DFT results

formula  symmetry  case  functional  phononic part of the thermal conductivity [W m-1 K-1]  isotopically pure lattice thermal conductivity [W m-1 K-1]  lattice thermal conductivity κL for 100 nm grains [W m-1 K-1]  lattice thermal diffusivity [mm²/s]  volumetric specific heat at constant volume [MJ/(m³ K)]  heat-capacity-weighted anharmonic linewidth-to-frequency ratio in percent
BaCuSi2P3  No. 11  at 300 K  DFT-r2SCAN  1.7  1.7  1.3  1.0  1.65  1.7